First-principles data

Compound	System	Method	Remark	Stable charge across the gap of monolayer WS2 [e]
V_O near the a-HfO2/1L-WS2 interface	4.3 Å into the amorphous HfO2 from interface 2, at a site bonded to 4 Hf	HSE06+D3(BJ)	one site in one model; shallow levels aren't counted; includes a wider rearrangement of the stack; a lower structure may be missing	2